Calculated properties

According to PBEsol on HSE06 geometries, the Mo–Si complex (Mo_{In}–Si_{In}) in bixbyite In2O3 [Ia-3, No. 206] (charge +2, spin 1, on the In site with 6 O at a mean 2.19 Å and the In site with 6 O at a mean 2.19 Å, about C1 symmetry, nucleus: In with 6 O at 2.11 to 2.35 Å, 3.42 Å from the atom with the most spin) (remark: the isotropic part lacks core polarization) has an isotropic ¹¹⁵In hyperfine coupling a of 146 MHz and an axial ¹¹⁵In hyperfine coupling b (A∥ = a + 2b) of 2.11 MHz.